Calculated properties

crystal	space group	case	functional	theoretical band gap [eV]
HfTi₂Al₄	I4/mmm	(1 0 1) surface plane, 4.1 Å slab	SOGGA	0.00